DFT results

ZrSiO4 (I41/amd) by r2SCAN+rVV10 => total magnetic moment per atom 0.00 μB per atom
Hg1 In1 Lu1 (P6_3mc, no. 186) by PBEsol => bulk modulus 75 GPa
O8 Sn1 Ti3 (P2, no. 3) by r2SCAN => CBM effective mass 1.71 mₑ
monazite-type BiPO4 by r2SCAN => rigidity modulus 49 GPa, elastic modulus (E) 128 GPa
Sr4Zn (I4/mmm) by r2SCAN => average volume per atom 44.7 A^3/atom
Cu2 Rb1 Se4 Ta1 (Ama2, no. 40) by a fit to the RPA's screening (on r2SCAN's bands) => inverse screening length 1.22 Å⁻¹
Ge1 O8 Ti3 (Cmmm, no. 65), gap: HSE06, wavelength: 589, thickness: 500 by r2SCAN+rVV10 => calculated Kane energy at the minimum direct band gap 0.00 eV
ordered PbTe0.5S0.5 (R-3m, no. 166) by Boltzmann equation in r2SCAN => mean ratio of phonon line width to phonon frequency at 300 K (DFT-BTE, r2SCAN) 13.76 %
PbLa2Te4 (I-42d) by r2SCAN+rVV10 => calculated E_gap 1.56 eV
Zn(IO3)2·H2O (P21/c), (001) surface by r2SCAN (remark: perhaps lowered by a distortion) => E_surf 0.35 J m⁻²
scheelite-type HoAsO4 by HSE06 (remark: 4f levels left out) => calculated E_gap 6.10 eV
Ru2 Sc1 Zr1 (Fm-3m, no. 225) by a learned potential, quasi-harmonic to first order, on a structure that the potential relaxed and DFT didn't => average linear thermal expansion coefficient at 300 K (machine-learning potential) 7.1 10⁻⁶/K, average coefficient of linear thermal expansion between 300 and 1000 K from a machine-learned interatomic potential 7.5 10⁻⁶/K, thermodynamic Grüneisen parameter at 300 K computed with a machine-learned interatomic potential 1.62, constant-volume temperature derivative of pressure at 300 K from a machine-learned force field 3.75 MPa/K, MLIP-predicted coefficient of thermal expansion αa at 300 K 7.1 10⁻⁶/K, linear thermal expansivity parallel to b at T = 300 K (machine-learned force field) 7.1 10⁻⁶/K
Rb1 Te4 Y3 (P6_3/mmc, no. 194) by r2SCAN+rVV10 => lowest plasma energy ħω_p over all polarisations 0.94 eV, ratio of the second-largest to the largest principal plasma energy 1, solar absorptance of a flat surface 60 %, plasmonic quality factor −ε1/ε2 at 300 nm 0.00
Y4Pd3Al16 (P4/mmm), wavelength: 633, thickness: 10 by PBEsol, for the best-conducting or the mean polarisation (remark: above a zero of ε1 at 0.57 eV that is too damped to count) => lowest plasmon energy for the most conductive or the average polarisation 14.86 eV
tetragonal Ru2Si3 (P-4c2) by time-dependent r2SCAN => energy loss at the strongest EEL peak by time-dependent density functional theory 22.1 eV
La5Ni2Al3 (Cmcm) by r2SCAN => total magnetic moment per atom 0.00 μB per atom
perovskite SrCeO3 by HSEsol => calculated E_gap 4.33 eV
Co1 F4 Li2 (Imma, no. 74) by r2SCAN+U => ΔHf -2.81 eV/atom
ordered AgGaTe0.5Se1.5 (C2, no. 5) by AMSET without the carriers' screening of phonons (r2SCAN's bands fitted to HSE06's, with spin-orbit coupling) => electron drift mobility μ computed using AMSET at a carrier density of 10¹⁹ cm⁻³ and 600 K 178 cm²/(V s)
Au1 Pd4 (Immm, no. 71) by G₀W₀@r2SCAN => τe at 2 eV (G₀W₀) 7.0 fs, inelastic mean free path of electrons at 2 eV from one-shot GW 8.4 nm, inelastic mean free path of electrons at 5 eV from one-shot GW 2.91 nm, quasihole lifetime at 2 eV from one-shot GW 1.6 fs, G0W0 hole inelastic mean free path at 2 eV 0.5 nm
Sb2 Sn1 Te4 (R-3m, no. 166), temperature: 300 by HSE06+D3 => 4ph share of the total scattering rate of heat-carrying phonons at 300 K (HSE06 phonon BTE) 10.7 %, cutoff MFP giving half of the total lattice thermal conductivity at 300 K by the BTE with the HSE06 hybrid functional 8.6 nm
Ca5 O6 Zn1 (C2/m, no. 12) by G0W0 with spin-orbit coupling => calculated E_gap 5.79 eV
Ca8 N5 (F-43m, no. 216) by r2SCAN => ΔHf -0.90 eV/atom
Nb1 Pt2 (Immm, no. 71) by PBEsol => total magnetic moment per atom 0.00 μB per atom
Fe3 Ge2 In1(20-21) surface (P6/mmm, no. 191) by r2SCAN => E_surf 1.33 J m⁻²
Ba1 Os1 Si1 (P4/nmm, no. 129) by vdW-DF3-opt2 => total magnetic moment per atom 0.00 μB per atom
Be1 Cd4 Se5 (I-4, no. 82) by r2SCAN+rVV10 => bulk modulus 58 GPa
LaWN3 (R3m) by r2SCAN+D4 => ρ 9.38 g/cm^3, ΔE vs. competing phases 19 meV/atom
Cd1 Cu2 S2 Si1 Te2 (Fmm2, no. 42), temperature: 300 by r2SCAN => r2SCAN Boltzmann-transport lattice thermal conductivity κl along the best-conducting direction at 300 K 2.59 W/m·K, isotope-pure κph at T = 300 K, averaged over directions (BTE, r2SCAN) 2.31 W/m·K, four-phonon contribution to the total scattering rate of heat-carrying phonons at 300 K (BTE, r2SCAN) 17.9 %, phonon mean free path at 50% cumulative lattice thermal conductivity at 300 K (BTE, r2SCAN) 56.4 nm, lattice thermal conductivity along the a axis at 300 K from the Boltzmann transport equation with r2SCAN 2.41 W/m·K, lattice thermal conductivity along the b axis at 300 K (BTE, r2SCAN) 2.59 W/m·K
Y3SbSe2 (Immm) by Eliashberg theory (on r2SCAN's linear response, with PBEsol's spin-orbit correction) => r2SCAN electronic specific heat coefficient γ, including any spin-orbit correction 8.93 mJ/(mol K²), superconducting transition temperature from anisotropic Eliashberg theory in r2SCAN, including any correction for spin-orbit coupling 0.9 K, electron-phonon coupling constant λ 0.48, Tc (iso. Eliashberg, r2SCAN, incl. any SOC correction) 0.8 K, London magnetic penetration depth of the defect-free crystal (r2SCAN plus any SOC correction) 48 nm, intrinsic coherence length ξ0 (r²SCAN, SOC-corrected where applicable) 912 nm
ordered GaSe0.75S0.25 (P2_1/m, no. 11), temperature: 600, bands: hse06, carriers: holes, doping: 19 by strained cells' levels (r2SCAN, without spin-orbit coupling) => DP constant for holes 3.3 eV
La4MgMo2O12 (R-3) by r2SCAN+U => maximum local magnetic moment 0.53 μ_B, μ0M 0.00 T, energy gain of the FM state over the most stable alternative spin configuration -5 meV per magnetic atom